Calculated properties

## HgCd3Se2I4 [Pm]
HSE06 hybrid DFT results
heat of formation: -0.6 eV/atom